Calculated properties

* gas-phase ion-pair dissociation e⁻ + PH2(SiH3) → PH(SiH3)⁺ (rearranged) + H⁻ + e⁻: B2GP-PLYP-D3(BJ)//ωB97X-D3(BJ) (remark: not checked against measurements) thermochemical threshold energy at 0 K 10.52 eV
* m-ZrO2, O_i center, charge +1, spin 1/2, about C1 symmetry, nucleus: Zr with 8 O at 2.05 to 2.79 Å, 2.79 Å from the atom with the most spin: HSE06 (remark: this charge is never the stable one) quadrupole coupling eQVzz/h of ⁹¹Zr -35.7 MHz, field-gradient asymmetry η 0.71, net spin on the atom (in its Voronoi cell) -0.004 electrons, net p spin on the atom (in its PAW sphere) 0.001 electrons, net d spin on the atom (in its PAW sphere) -0.005 electrons